Crystal & System & Theory & Remark & Initial-state ΔBE(O 1s) vs. the O mean in the defect-free film [eV] & Initial-state O 1s core-level binding energy shift relative to the same atom in the defect-free structure [eV] \\
\hline
non-crystalline In–Ga–Zn oxide with [In]:[Ga]:[Zn] = 3:2:1 & O atom (bonded to 3 In; 3.09 Å from the defect) at interstitial H (charge +1; as a hydroxyl; nearest metals Ga at 2.4 Å, In at 2.6 Å, Ga at 2.7 Å, Ga at 2.7 Å and In at 3.2 Å) & DFT-r2SCAN & not checked against measurements; a learned potential made the glass; without the cell's charged background, about 0.2 eV higher per unit of positive charge; with the core hole its sign may differ & -0.13 & 0.08 \\